DFT results

Formula	Symmetry	Case	Theory	(001) out-of-plane strain [%]
tetragonal LiNaO	P4/nmm, tetragonal	-0.8% biaxial strain in the (001) plane	GGA-PBEsol	0.608
tetragonal SrBaRhO4	I4mm, tetragonal	+2.4% biaxial strain in the (001) plane	GGA-PBEsol	-1.491
tetragonal Nb5Ge3	-	+1% biaxial strain in the (001) plane	r²SCAN	-0.750
tetragonal SrPbTi2O6	P4/mmm, tetragonal	+0.75% biaxial strain in the (001) plane	GGA-PBEsol	-0.510
tetragonal Ba2NbSnO6	P4/mmm, tetragonal	-1.5% biaxial strain in the (001) plane	GGA-PBE	1.036
Hf2SnSiO8	I-4m2	+1% biaxial strain in the (001) plane	DFT-LDA	-0.631
Si2GeSn	P-4m2	-1.2% biaxial strain in the (001) plane	DFT-LDA	0.993
monoclinic NaLiNi2O4	C2/m, monoclinic	+2% biaxial strain in the (001) plane	GGA-PBE	-2.025
tetragonal HfZr2NbO8	P-4m2, tetragonal	-1.5% biaxial strain in the (001) plane	GGA-PBE	0.783
tetragonal CoNiIn2	P4/mmm, tetragonal	-2.4% biaxial strain in the (001) plane	GGA-PBEsol	4.076
tetragonal HfNbO4	P-4m2, tetragonal	-1% biaxial strain in the (001) plane	GGA-PBE	0.494
tetragonal Ta2W2Mo	I4mm, tetragonal	+3% biaxial strain in the (001) plane	GGA-PBE	-2.250